Calculated properties

When the gas-phase reaction Pd(PF3)2 → Pd(PF3) + PF3 is calculated with PBE0-D3(BJ) (remark: not checked against measurements), the bond dissociation enthalpy (BDE) at 298 K is 127.0 kJ mol⁻¹ and the reaction entropy change at 298 K, 1 bar is 141 J/(mol K). We ran r2SCAN + transition-state theory on H_i in a-In2O3 (N = 180 atoms, sample 2) (remark: a learned potential made the glass; the activation energy is too high, to judge by measurements) and found that its common logarithm of the defect's diffusion coefficient in cm² s⁻¹, charge state +1, 100 °C is -17.7, its common logarithm of the defect's diffusion coefficient in cm² s⁻¹, charge state +1, 200 °C is -14.2, its common logarithm of the defect's diffusion coefficient in cm² s⁻¹, charge state +1, 300 °C is -12.0 and its common logarithm of the defect's diffusion coefficient in cm² s⁻¹, charge state +1, 400 °C is -10.5. We ran HSE06 on r2SCAN+rVV10 geometries on Sc-doped polar orthorhombic Hf0.5Zr0.5O2 (Pca2₁) with Sc on 6.25% of cation sites and charge-compensating vacancies on 1.56% of O sites (ε = +1% (biaxial), (001) film, Hf15Zr15Sc2O63 SQS supercell, uniform P reversal, oxygen moving across the cation planes via a Pbcm structure) and found that its calculated bandgap energy (at the transition state) is 4.9 eV. When the etch step *RuO3 + *O → RuO4(g) (the Ru is an adatom, and takes O from the terrace) on (0001) surface of ruthenium carrying 8.9 O per nm² on the terrace (cell area 1.01 nm²) is calculated with r2SCAN+rVV10, the zero-point-energy contribution to the activation barrier is -0.03 eV and the ZPE correction to the reaction energy toward the non-interacting products is 0.01 eV. When the reaction Zn* + F* + SiCl4(g) → ZnCl* + SiFCl3(g) at a top Zn atom (originally bonded to 4 F and 1 O) on fluorinated (10-10) facet of wurtzite-phase ZnO carrying 11.9 F per square nanometre (cell area 1.34 nm²) is calculated with ωB97M-V//r2SCAN+rVV10 (remark: not checked against measurements; the surface is metastable, as it has a lower form), the reaction energy for uptake of the ligand is -1.10 eV. We ran rev-vdW-DF2 on Cl–Si bond cleavage in SiCl* to form Cl* and Si* on Ni-terminated δ-Ni2Si(100) (axis convention b < a < c) (remark: not checked against measurements; the surface itself rearranges) and found that its energy change of the surface reaction, each species adsorbed on its own is -0.21 eV. When the gas-phase dissociative ionization e⁻ + SnMe(NH2) → SnMe⁺ + NH2 + 2 e⁻ is calculated with B2GP-PLYP-D3(BJ)//ωB97X-D3(BJ) (remark: not checked against measurements), the thermochemical threshold at 0 K is 9.96 eV. When t-phase Hf0.5Zr0.5O2 (P42/nmc) with 6.25% Ga (cation-site basis) and 1.56% compensating O vacancies (O-site basis) (epitaxial constraint: polar phase (111), biaxial strain +2%, orientation of lowest energy for this phase, 1 SQS, Hf15Zr15Ga2O63) is calculated with HSE06 on r2SCAN+rVV10 geometries (remark: the same calculation in r2SCAN+rVV10 missed its lab check; the tetragonal cell is distorted, and is tetragonal only on average), the energy referenced to the polar Pca21 film is 7.0 meV per formula unit.